{"formula": "reaction 1/4 CoSi(s) + SiHCl3(g) → 1/4 CoSi2(s) + 3/4 SiCl4(g) + 1/2 H2(g)", "xc": "r2SCAN+rVV10//rev-vdW-DF2", "remark": "not checked against measurements", "electronic energy of reaction [eV]": -0.06, "reaction free energy at 200 °C with each gas at 1 bar [eV]": -0.13, "reaction free energy at 300 °C with each gas at 1 bar [eV]": -0.14, "reaction free energy at 400 °C with each gas at 1 bar [eV]": -0.16}